formula, space group, case, method, remark, calculated maximum bandgap in the neighbourhood of the Fermi energy [eV]
tetragonal ordered Cs0.5K0.5ClF, "I4mm, tetragonal", "Vac(Cl)^{0} (5-fold site), calculated in a cell of 30 atoms", HSE06, doubtful, 3.047